Compound  Space group  Method  Calculated band gap [eV]
N2O3Ti3  Cm  HSEsol  2.7